Simulation summary

Task: estimate the GGA-PBEsol result for In substituting for Au in Sc2AuAg3 (P4mm) (1 in 4).
Answer: density of states within about 0.4 eV of the Fermi energy 0.341 states/eV per atom

Task: estimate the optB86b-vdW result for ordered Hf0.5Ti0.5Zn (Fm-3m).
Answer: density of states within about 0.4 eV of the Fermi energy 0.632 states/eV per atom

Q: What does optB86b-vdW give for nickel replacing manganese in manganese iron silicide (MnFeSi2) (Fm-3m) (1 in every 8 substituted)?
A: The density of states within about 0.4 eV of the Fermi energy is 0.647 states/eV per atom.

Task: estimate the GGA-PBEsol result for LaRh2B2N (I4/mmm).
Answer: density of states within about 0.4 eV of the Fermi energy 0.186 states/eV per atom

Q: What does GGA-PBEsol give for a neutral tungsten monovacancy (6-fold site) in tungsten boride (W3B2) (P4/mbm) (30 atoms per supercell)?
A: The density of states within about 0.4 eV of the Fermi energy is 0.418 states/eV per atom.

Q: What does vdW-DF3-opt2 give for gold replacing copper in rubidium copper selenide (RbCu4Se3) (P4/mmm) (1 in every 16 substituted)?
A: The density of states within about 0.4 eV of the Fermi energy is 0.484 states/eV per atom.

Q: What does r2SCAN meta-GGA give for the Fe-Co-Pt-Ni compound Fe3CoPtNi (Amm2)?
A: The density of states within about 0.4 eV of the Fermi energy is 0.771 states/eV per atom, the spin polarization ratio near the Fermi energy is -64.54 % and the largest local magnetic moment (spin contribution) is 3.005 Bohr magnetons.

Q: What does HSE06 hybrid DFT give for La2Ir3CoSi4 (P-4m2)?
A: The density of states within about 0.4 eV of the Fermi energy is 0.269 states/eV per atom.

Task: estimate the r²SCAN+rVV10 result for cobalt replacing iridium (5-fold site) in lanthanum iridium tin germanide (LaIr2SnGe) (Cmme) (1 in every 12 substituted).
Answer: density of states within about 0.4 eV of the Fermi energy 0.560 states/eV per atom

Task: estimate the r²SCAN+rVV10 result for a neutral aluminum monovacancy (next to 8 Co, 3 Ni and 1 Rh) in Rh-Co-Ni-Al compound RhCo6Ni2Al3 (Fmmm) (36 atoms per supercell).
Answer: density of states within about 0.4 eV of the Fermi energy 0.729 states/eV per atom, spin polarization ratio near the Fermi energy -55.70 %, total magnetization of the cell 35.67 Bohr magnetons and largest local magnetic moment (spin contribution) 1.993 Bohr magnetons

Q: What does r2SCAN meta-GGA give for a neutral gallium-on-magnesium antisite (next to 8 Au, 2 Ga and 4 Mg) in Mg-Au-Ga compound Mg5Au6Ga (C2/m) (24 atoms per supercell) (remark: doubtful)?
A: The density of states within about 0.4 eV of the Fermi energy is 0.313 states/eV per atom.

Task: estimate the DFT-LDA result for silicon replacing gallium (next to 1 P and 3 Sb) in InGa4P2Sb3 (Cm) (1 in every 12 substituted).
Answer: density of states within about 0.4 eV of the Fermi energy 0.183 states/eV per atom

Task: estimate the r²SCAN+SOC result for antimony replacing silicon in iridium nickel silicide (IrNiSi) (F-43m) (1 in every 8 substituted).
Answer: density of states within about 0.4 eV of the Fermi energy 0.390 states/eV per atom

Task: estimate the GGA-PBEsol result for a neutral gold monovacancy (3-fold site) in gold indium phosphide (Au4InP10) (R3m) (30 atoms per supercell).
Answer: density of states within about 0.4 eV of the Fermi energy 0.327 states/eV per atom

Task: estimate the r²SCAN+rVV10 result for iron replacing silicon in hafnium nickel silicide (HfNi2Si2) (I4/mmm) (1 in every 10 substituted).
Answer: density of states within about 0.4 eV of the Fermi energy 0.588 states/eV per atom, spin polarization ratio near the Fermi energy -7.01 %, total magnetization of the cell 3.663 Bohr magnetons and largest local magnetic moment (spin contribution) 2.749 Bohr magnetons

Q: What does GGA-PBEsol give for scandium replacing calcium (17-fold site) in calcium silicide (CaSi3) (I4/mmm) (1 in every 16 substituted)?
A: The density of states within about 0.4 eV of the Fermi energy is 0.349 states/eV per atom.

Task: estimate the OFR2 result for indium replacing zinc (site 1 of 3) in Yb-Zn compound YbZn11 (I4_1/amd) (1 in every 22 substituted).
Answer: density of states within about 0.4 eV of the Fermi energy 0.206 states/eV per atom

Task: estimate the GGA-PBEsol result for hafnium replacing calcium in Ca-Ag-Sn compound CaAg2Sn (Pmmn) (1 in every 8 substituted).
Answer: density of states within about 0.4 eV of the Fermi energy 0.279 states/eV per atom

Q: What does DFT-LDA give for a neutral zinc monovacancy (site 1 of 4) in ordered Sr0.25Ca0.75Zn2 (P3m1) (36 atoms per supercell)?
A: The density of states within about 0.4 eV of the Fermi energy is 0.505 states/eV per atom.

Task: estimate the HSEsol result for tantalum replacing titanium (next to 8 Ru) in Ti-Nb-Ru-Al compound Ti3Nb2Ru6Al (Pmm2) (1 in every 6 substituted) (remark: doubtful: the average over energy may be far from the value at the Fermi level itself, and can even change the other way).
Answer: density of states within about 0.4 eV of the Fermi energy 0.310 states/eV per atom

Q: What does MS-B86bl give for a neutral iron-on-tantalum antisite (8-fold site) in Ta-W-Fe compound Ta3W2Fe (P4/mmm) (24 atoms per supercell)?
A: The density of states within about 0.4 eV of the Fermi energy is 0.697 states/eV per atom, the spin polarization ratio near the Fermi energy is 28.72 %, the total magnetization of the cell is 4.509 Bohr magnetons and the largest local magnetic moment (spin contribution) is 1.974 Bohr magnetons.

Task: estimate the vdW-DF-C09 result for a neutral molybdenum-on-iridium antisite in Mo-Cr-Ir compound MoCr4Ir (F-43m) (24 atoms per supercell).
Answer: density of states within about 0.4 eV of the Fermi energy 1.081 states/eV per atom

Q: What does PBEsol+SOC give for Co substituting for Mn in MnRu2Sb (Fm-3m) (1 in 8)?
A: The density of states within about 0.4 eV of the Fermi energy is 0.667 states/eV per atom, the total magnetization of the cell is 30.29 Bohr magnetons, the largest local magnetic moment (spin contribution) is 3.451 Bohr magnetons and the max. abs. orbital moment on a single atom is 0.148 Bohr magnetons.

Task: estimate the DFT-LDA result for zirconium silicide (Zr2Si) (I4/mcm).
Answer: density of states within about 0.4 eV of the Fermi energy 0.631 states/eV per atom

Task: estimate the r2SCAN meta-GGA result for manganese replacing iron (site 2 of 2) in Fe-Co-Ni compound Fe4CoNi15 (P4/mmm) (25% Mn substitution).
Answer: density of states within about 0.4 eV of the Fermi energy 0.666 states/eV per atom, spin polarization ratio near the Fermi energy -58.22 %, total magnetization of the cell 25.65 Bohr magnetons and largest local magnetic moment (spin contribution) 3.653 Bohr magnetons

Task: estimate the r²SCAN+SOC result for hafnium niobium antimonide (HfNb2Sb) (Cmcm).
Answer: density of states within about 0.4 eV of the Fermi energy 0.656 states/eV per atom

Task: estimate the r²SCAN+SOC result for a neutral Ir vacancy in MgTiIrRh (F-43m) (32-atom cell).
Answer: density of states within about 0.4 eV of the Fermi energy 0.316 states/eV per atom

Task: estimate the r²SCAN+D3(BJ) result for Hf5C4N (C2/m).
Answer: density of states within about 0.4 eV of the Fermi energy 0.139 states/eV per atom

Q: What does MS-PBEl give for the V-Ir-Al compound V3Ir4Al8 (Pm-3m)?
A: The density of states within about 0.4 eV of the Fermi energy is 0.546 states/eV per atom, the spin polarization ratio near the Fermi energy is 43.39 % and the largest local magnetic moment (spin contribution) is 2.131 Bohr magnetons.

Task: estimate the r²SCAN-L result for a neutral gold-on-indium antisite (site 1 of 3) in gold indium tin antimonide (Au4In3Sn2Sb) (P3m1) (30 atoms per supercell).
Answer: density of states within about 0.4 eV of the Fermi energy 0.394 states/eV per atom

Q: What does r²SCAN+D3(BJ)-ATM give for a neutral carbon monovacancy in Si11C (P-4m2) (48 atoms per supercell)?
A: The density of states within about 0.4 eV of the Fermi energy is 0.069 states/eV per atom.

Task: estimate the GGA-PBEsol result for PdNi2Ge2Si (P4mm).
Answer: density of states within about 0.4 eV of the Fermi energy 0.445 states/eV per atom, VRH shear modulus G 49.00 GPa, VRH Young's modulus 132.5 GPa, elastic stiffness c11 193.3 GPa, elastic stiffness c12 107.2 GPa and elastic stiffness c13 122.9 GPa